## KBa2Cu3P3 (space group P-6m2)
PBEsol results
E_f: -0.61 eV/atom